gaseous CoCl(NH2) (name: amidochlorocobalt) was studied in ωB97M-V//ωB97X-D3(BJ), where its change in the anion's energy on relaxing from the neutral's geometry equals -0.06 eV. Within HSE06 on r²SCAN+rVV10 geometries, Hf0.5Zr0.5O2 in the polar orthorhombic Pca2_1 structure doped with Ge at 6.25% of cation sites and containing uncompensated O vacancies at 1.56% of O sites (stress-free, single Hf15Zr15Ge2O63 special quasirandom structure, collective polarization reversal through the nonpolar tetragonal intermediate) (remark: the tetragonal structure is distorted) is found to have a calculated band gap (at the transition state) of 4.18 eV. Within RPBE//rev-vdW-DF2, the CH3NH adsorbate on Rh(111) (remark: the same calculation in rev-vdW-DF2 missed its lab check) is found to have a formation energy (against CH4(g), NH3(g) and H2(g)) of 1.23 eV. Within LDA, polar orthorhombic (Pca21) ZrO2 with Mg on 3.12% of the cation sites and Nb on 6.25% of the cation sites (stress-free, one quasi-random Zr29Nb2MgO64 cell) (remark: not checked against measurements) is found to have a mean optical permittivity of 5.56. Within GGA-PBEsol, Li randomly substituted for Al in lithium aluminide [Fd-3m] (concentration 12% on the aluminum sublattice, 6.2 per 100 sites overall) is found to have a density of states at the Fermi level of 0.18 states/(eV atom). Within GGA-PBEsol, rutile TiO2 with 1 Be for Ti and 2 F for O in 16 formula units (lowest arrangement found, stress-free, space group P1) (remark: not checked against measurements; the rutile cell is partly reconstructed; the rutile cell can't hold a distortion that may lower it) is found to have a lowest zone-center optical phonon (48-atom cell, no LO-TO splitting) of 72 cm-1 and a highest zone-center optical phonon (48-atom cell, no LO-TO splitting) of 862 cm-1. bond cleavage in CH2C(CH)NH2* yielding CH2C(C)NH2* and H* on the Mo/N-terminated (001) facet of β-phase Mo2N was studied in RPBE//rev-vdW-DF2 (remark: not checked against measurements; the program warned about an electronic state), where its reaction energy (each species adsorbed separately) equals -0.02 eV. Ru_Si in 3C-carborundum [F-43m] (neutral charge state) was studied in HSE06 (partly with r²SCAN force constants) + T-matrix and Boltzmann transport (remark: the same calculation in r2SCAN missed its lab check; may not be converged in the phonon mesh; from a small supercell, whose images affect the defect strongly), where its threshold defect concentration (lowering the lattice thermal conductivity at 300 K by 10%) equals 1.9e+18 cm⁻³ and its threshold defect concentration (lowering the lattice thermal conductivity at 300 K by 50%) equals 6e+19 cm⁻³. Within ωB97X-D3(BJ), gaseous AlH(OH)⁻ (singlet, anion of: hydrido(hydroxo)aluminium) is found to have a Al-H distance (center to ligand) of 1.737 Å, a Al-O distance of 1.797 Å and a H-Al-O angle of 96 degrees. Y3Au2 [P4/mbm] (r2SCAN structure) was studied in LAK, where its ballistic conductance per area (across the (001) plane) equals 0.327 ×10¹⁵ S/m², its ballistic conductance per area (across the (100) plane) equals 0.293 ×10¹⁵ S/m², its ballistic conductance per area (across the (110) plane) equals 0.280 ×10¹⁵ S/m², its ballistic conductance per area (across the (101) plane) equals 0.328 ×10¹⁵ S/m² and its ballistic conductance per area (across the (111) plane) equals 0.324 ×10¹⁵ S/m². gaseous SnMe2(OMe)2⁻ (doublet, anion of: dimethoxodimethyltin) was studied in ωB97X-D3(BJ), where its O-Sn-O angle equals 169 degrees. HF on NH2/H-terminated GaN(10-10), one NH2 per top Ga and one H per top N (coverage 1.01 per nm², reacted: split into F (unbound) and H (on N), 1 F-H bond opened) was studied in r²SCAN+rVV10 (remark: not checked against measurements; other products may be lower), where its reactive adsorption energy from the gas (negative if exothermic) equals -1.16 eV. The reaction Al* + 3 F* + 2 THF(g) → Al vacancy + AlF3(THF)2(g) at a top Al atom (originally bonded to 5 F) on (01-12) surface of α-AlF3 at its pentacoordinate site (cell area 1.92 nm²) was studied in r²SCAN+rVV10 (remark: not checked against measurements), where its overall reaction energy per atom removed equals 3.06 eV. perovskite SrTiO3:La,Al (1 La_Sr + 1 Al_Ti per 4 f.u.) (lowest arrangement found, (110) film clamped to the lattice of SrRuO3, space group P1, pseudocubic axes a ≤ b) was studied in LDA (remark: not checked against measurements; functionals disagree on how polar it is; for one orientation of the dopants; omits the quantum motion that keeps real SrTiO3 non-polar; includes local shifts around the defects), where its mean polar displacement of Ti along a equals 0.001 Å, its mean polar displacement of Ti along b equals 0.010 Å and its mean polar displacement of Ti along c equals 0.005 Å. Ta_i in monoclinic hafnium(IV) oxide [P21/c] (spin state with total moment 1 μB for defect charge -2 and 0 μB for defect charge -3) was studied in r²SCAN (remark: one charge is never the lowest (negative U); one charge would lose its carrier to a band; from an extrapolated curve; such values missed their lab check), where its relaxation energy (charge -3, from the geometry of charge -2) equals 0.87 eV and its Huang Rhys factor (charge -3, from the geometry of charge -2) equals 40. The reaction Mo(NMe2)4 → C8H23MoN4* + H* (by C-H scission; Mo(NMe2)4 = tetrakis(dimethylamido)molybdenum) on bare Co(0001) surface (supercell area of 0.84 nm²) was studied in r²SCAN+rVV10 (remark: not checked against measurements), where its reaction energy (from the separated reactants to the adsorbed products, with the surface annealed) equals -3.29 eV. Within CCSD(T)//ωB97X-D3(BJ), the gas-phase dissociative electron attachment e⁻ + LaCl2(OMe) → LaCl2 + OCH3⁻ (remark: not checked against measurements) is found to have a thermochemical threshold energy at 0 K of 3.54 eV. Al on Si's site next to C on Si's site in alpha-quartz SiO2 [P3221] (charge 0, spin 1/2, about C1 symmetry, nucleus: Al with 4 O at 1.70 to 1.84 Å, part of the defect, 3.62 Å from the atom with the most spin) was studied in r²SCAN on HSE06 geometries, where its quadrupole coupling eQVzz/h of ²⁷Al equals 12.7 MHz and its net spin on the atom (in its Voronoi cell) equals 0.000 electrons. Within rev-vdW-DF2, the Si-terminated (021) surface of C49-TiSi2 (indexed with a < c < b) with a layer of adsorbed N atoms (A = 1.36 nm²) (remark: not checked against measurements; the surface itself rearranges; lies above a mixture of thinner and denser layers in rev-vdW-DF2) is found to have a mean formation energy per adsorbate (7.4 per nm², against N2(g)) of -1.04 eV and a mean formation energy per adsorbate (11.1 per nm², against N2(g)) of -0.95 eV. Within rev-vdW-DF2, an ordered monolayer of the amine C10H6F17N (R-NH2 → RNH2*, R = 1H,1H,2H,2H-perfluorodecyl) on bare Cu2O(111) (remark: not checked against measurements; a non-stoichiometric surface may be more stable; a small difference, which magnifies errors; at one density or more, includes a rearrangement of the surface; at one density or more, the reference surface relaxed to a lower form) is found to have a reaction energy per added molecule (on going from 1.61 to 2.15 per nm², negative if favourable) of -1.8 eV. The initial uptake of (1-ethyl-1,4-cyclohexadiene)(ethylbenzene)ruthenium after the inhibitor 3-hexyne (100 Pa; a full layer wherever it stays) on bare TiN(100) versus amorphous SiO2 with 4.1 OH per nm² (precursor at 10 Pa) was studied in transition-state theory on rev-vdW-DF2//r²SCAN+rVV10 (no better than guessing on published processes) (remark: this method missed its lab check on sticking probabilities; first steps on ideal surfaces, not a film's selectivity; one patch of a glass that a learned potential made; the limits are for a further step that takes 1 s or no time; the reference surface relaxed to a lower form; the slab has a lower form; this approach missed its lab check on selectivity; uptake on SiO2 is rough; uptake on TiN(100) may be too low), where its lower limit of log10 of the uptake rate on TiN(100) over that on SiO2 (150 °C) equals -10.2, its lower limit of log10 of the uptake rate on TiN(100) over that on SiO2 (250 °C) equals -8.2, its lower limit of log10 of the uptake rate on TiN(100) over that on SiO2 (350 °C) equals -31.9, its upper limit of log10 of the uptake rate on TiN(100) over that on SiO2 (150 °C) equals -4.1, its upper limit of log10 of the uptake rate on TiN(100) over that on SiO2 (250 °C) equals -0.4 and its upper limit of log10 of the uptake rate on TiN(100) over that on SiO2 (350 °C) equals -24.7. F segregated to the coincidence interface between Mo(001) and TiN(001) (1 solute per 0.79 nm², 8:9 surface unit cell match, twist angle 45°, TiN strain -0.7% and -0.7%) was studied in GGA-PBEsol (remark: the same calculation in r2SCAN missed its lab check; an idealized interface, with no sites tried inside the TiN), where its Rice-Wang change in the work of separation per solute atom (negative if embrittling) (solute on the Mo fracture surface) equals -2.23 eV. Within GGA-PBEsol, perovskite SrZrO3 ((001) film at +2% biaxial strain, space group Pnma, pseudocubic axes a ≤ b, single domain at 0 K and fixed strain) (remark: not checked against measurements) is found to have a permittivity between fields of ±1 MV/cm (normal to the film) of 34.6, a polarization induced by 1 MV/cm (normal to the film) of 2.97 μC/cm² and an energy density stored at 1 MV/cm (normal to the film) of 1.49 J/cm³. the gas-phase dissociation EtCOOH → CH3CH2CO2 + H (parent molecule: propionic acid) was studied in r²SCAN-D4//ωB97X-D3(BJ) (remark: not checked against measurements), where its bond dissociation energy at 0 K equals 4.27 eV.